{"compound": "tetragonal SrAu2Sn2", "space_group": "P4/nmm", "method": "rev-vdW-DF2", "remark": "doubtful: it includes the strain energy of another functional's geometry", "heat of formation [eV atom⁻¹]": -0.58}
{"compound": "V2SnSb", "space_group": "Pmmm", "system": "1 + 1 superlattice", "method": "PBEsol+DMFT", "maximum dynamically screened moment of a d shell in the paramagnetic state [μ_B]": 0.322, "maximum equal-time d-shell moment [μ_B]": 1.922, "m*/m_band": 1.378}
{"compound": "monoclinic ordered Ru2Si0.5Ge0.5", "space_group": "P2_1/c", "system": "2 + 2 superlattice", "method": "HSE", "DOS within ~0.4 eV of EF [states/eV per atom]": 0.526}
{"compound": "trigonal ordered Al0.5Ga0.5N", "space_group": "P3m1", "system": "3 + 3 superlattice", "method": "GGA-PBEsol", "bulk modulus B [GPa]": 196}